Simulation summary

r2SCAN+rVV10 predicts that the (01-12) face of YScO3 in No. 148 has an ionization energy of 5.04 eV. r2SCAN+rVV10 gives the (010) surface of InGe2P in Pmn21 an ionization energy of 4.59 eV. r²SCAN predicts that the (100) face of Hf2V2WO12 in No. 60 has an ionization energy of 7.90 eV. r²SCAN gives the (100) surface of RbWSbO6 in Ima2 an ionization energy of 5.97 eV. r²SCAN predicts that the (100) face of Zn2Sn3O8 in No. 12 has an ionization energy of 7.41 eV. r2SCAN+rVV10 predicts that the (001) face of InAsS3 in No. 62 has an ionization energy of 6.25 eV. r2SCAN+rVV10 predicts that the (100) surface of Bi2OF4 in P21/m has an ionization energy of 7.15 eV. r2SCAN+rVV10 gives the (100) surface of SnONH in C2/m an ionization energy of 5.73 eV. r2SCAN+rVV10 gives the (110) face of cubic BN an ionization energy of 6.95 eV. r2SCAN+rVV10 predicts that the (11-20) face of HgCd2PoTe2 in No. 156 has an ionization energy of 5.19 eV. r²SCAN predicts that the (010) face of ScHf2TaO8 in No. 71 has an ionization energy of 7.75 eV. r2SCAN+rVV10 gives the (010) surface of CdZn2Se3 in Cmc21 an ionization energy of 5.93 eV.